Simulation summary

With DFT (PBE), we obtain for CrTiO3 (R32) (+2% biaxial strain in the (0001) plane) a net spin moment of 0.40 μ_B/atom. With DFT (r2SCAN), we obtain for Mn2AlGa2 (Cmmm) a net spin moment of 1.29 μ_B/atom.